Computed values

Crystal  Space group  Case  Functional  H₂O adsorption energy E_ads from the exchange-correlation functional used in this trial [eV]
Y₂AlCr₂F₁₅  R3̄c, No. 167  (101̄10) slab  DFT-r2SCAN  -2.23